DFT results

Compound & Symmetry & Case & Method & Result \\
\hline
HfNbCN & P3m1 & on the lattice of HfZrCN & GGA-PBE & mean distance to the nearest neighbour 2.292 Å; mean distance from the Nb site to its 6 nearest neighbours 2.295 Å \\
SnTiCa$_2$O$_6$ & #123 & fixed Pb$_2$TiSnO$_6$ cell & GGA-PBEsol & mean distance to the nearest neighbour 2.125 Å; mean distance from the Ca site to its 12 nearest neighbours 2.828 Å \\
Tl2GeCl3I3 & R3m & +3% biaxial strain in the (0001) plane, other dimensions held & rev-vdW-DF2 & mean distance to the nearest neighbour 2.738 Å; shortest distance from Ge to its first shell of neighbours 2.336 Å; longest distance from Ge to its first shell of neighbours 2.336 Å \\
PbV2O6 & Pnma & +3.6% shear strain between [001] and [010] & GGA-PBEsol & mean distance to the nearest neighbour 1.804 Å; shortest distance from O to its first shell of neighbours 1.615 Å; longest distance from O to its first shell of neighbours 2.043 Å \\
cobalt(IV) oxide (CoO$_2$) & - & freestanding sheet, in-plane uniaxial ε = +3.2%, ⊥ shortest lattice translation & GGA-PBEsol & mean distance to the nearest neighbour 1.860 Å; height between the outermost atoms 1.837 Å; shortest distance from O to its first shell of neighbours 1.860 Å; longest distance from O to its first shell of neighbours 1.886 Å; transverse strain in the plane -1.045 % \\
Ti$_2$Co$_3$Si$_4$ & #164 & fixed Co$_3$V$_2$Si$_4$ cell & GGA-PBEsol & mean distance to the nearest neighbour 2.286 Å; mean distance from the Ti site to its 10 nearest neighbours 2.624 Å \\
beta-ReCl4 & P2/c & +2% uniaxial strain along [001], other dimensions held & PBE+D3(BJ) & mean distance to the nearest neighbour 2.339 Å; shortest distance from Cl to its first shell of neighbours 2.276 Å; longest distance from Cl to its first shell of neighbours 2.464 Å \\
Ni$_3$PtGeSi$_3$ & #6 & uniaxially strained by +3% along [001], zero transverse strain & GGA-PBE & mean distance to the nearest neighbour 2.360 Å; shortest distance from Ge to its first shell of neighbours 2.349 Å; longest distance from Ge to its first shell of neighbours 2.547 Å \\